Simulation summary

Crystal	Space group	System	Method	ΔE_rxn for hydrolytic decomposition yielding HCl [eV per H₂O]
monoclinic CCl₂O₃RbTl₃	Pm	anion: Cl	r2SCAN+rVV10	1.30